* Pu3UBa4O12 (space group No. 12): DFT (r2SCAN) E_f -3.4 eV/atom
* CoTiS3O12 (space group No. 9): hybrid DFT (HSE06) computed VBM–CBM gap 3.0 eV
* AlNiSm3S7 (space group No. 173): DFT (r2SCAN) electron DOS effective mass 5.9 m_e, effective conduction band density of states (300 K) 3.6e+20 cm⁻³, separation between the lowest conduction band and the next one of the same spin 0.00 eV, effective mass of holes 2.5 m_e, DOS effective mass m*_DOS (holes) 6.6 m_e, effective density of states in the valence band at 300 K 4.3e+20 cm⁻³
* Ga2Ru3Hf (space group No. 164): DFT (r2SCAN) elastic constant C11 365 GPa, elastic constant C12 149 GPa, elastic constant C13 141 GPa, elastic constant C33 390 GPa, elastic constant C44 88.5 GPa, elastic constant C14 2.1 GPa
* NbMoCo6 (space group Pmm2): DFT (r2SCAN) magnetization M 0.0 μB per atom
* C8H16Cl2S2Se (space group No. 15): r2SCAN+rVV10 elastic constant C11 24.2 GPa, elastic constant C12 4.6 GPa, elastic constant C13 8.3 GPa, elastic constant C22 30.5 GPa, elastic constant C23 8.9 GPa, elastic constant C33 26.3 GPa
* CsNaTcCl6 (space group P-31c): r2SCAN+rVV10 Vzz(Cs) -5.93 ×10²¹ V/m², cesium electric field gradient (EFG) asymmetry parameter 0.00, absolute value of the nuclear quadrupole coupling constant of cesium 0.492 MHz, highest Cs NQR frequency 0.105 MHz, Vzz(Na) 0.39 ×10²¹ V/m², sodium electric field gradient (EFG) asymmetry parameter 0.01
* C23H45N3O3 (space group No. 1): r2SCAN+rVV10 E_f -0.3 eV/atom
* BiSn8 (space group No. 139): DFT (r2SCAN) interband imaginary permittivity ε″ at 0.5 eV 131, interband imaginary permittivity ε″ at 0.75 eV 47, interband imaginary permittivity ε″ at 1 eV 33, interband imaginary permittivity ε″ at 1.25 eV 28, interband imaginary permittivity ε″ at 1.5 eV 33, interband imaginary permittivity ε″ at 2 eV 20
* ZnBaAsF (space group No. 129): r2SCAN shifted to the HSE06 gap long-wavelength refractive index 2.68, high-frequency relative permittivity 7.16, real refractive index (589 nm) 2.98, long-wavelength birefringence 0.267, 589 nm birefringence 0.437, E_onset (direct absorption, α = 1/μm) 2.58 eV
* Mo2FeS4 (space group No. 15): DFT (r2SCAN) average partial charge on iron by Bader partitioning 1.09 e, average partial charge on molybdenum by Bader partitioning 1.23 e, average partial charge on sulfur by Bader partitioning -0.89 e
* Pd2EuLiAs2 (space group No. 164): r2SCAN+U mean atomic spin moment of europium including its induced spin density 7.07 Bohr magnetons
* VCs2Br4F2 (space group No. 12): r2SCAN+U+rVV10 absolute value of the nuclear quadrupole coupling constant of vanadium 1.90 MHz, highest V NQR frequency 0.407 MHz, Vzz(Br) 26.7 ×10²¹ V/m², bromine electric field gradient (EFG) asymmetry parameter 0.08, absolute value of the nuclear quadrupole coupling constant of bromine 200 MHz, highest Br NQR frequency 99.9 MHz
* Cu2VO7As (space group No. 8): hybrid DFT (HSE06) computed VBM–CBM gap 3.6 eV
* LaKS4 (space group No. 125): r2SCAN+rVV10 per-atom electron population of the occupied K(3p) states 6.0, VBM-referenced center of mass of the occupied K 3p partial DOS -13.52 eV, per-atom electron population of the occupied La(5d) states 1.8, per-atom electron population of the occupied La(4f) states 0.2, VBM-referenced center of mass of the occupied La 4f partial DOS -1.74 eV, per-atom electron population of the occupied S(3p) states 4.5
* NiPdPtGa (space group F-43m): DFT (r2SCAN) spectral position of the reflectivity minimum 580 nm, minimum reflectance of the dip 44 %